Simulation summary

thallium niobate (TlNbO₃) in R3̄, No. 148 | r²SCAN+rVV10 | exfoliation energy per unit area 19.3 meV/Å^2 | layer exfoliation energy (ΔE_exf) 48 meV per atom | monolayer ionization potential 5.79 eV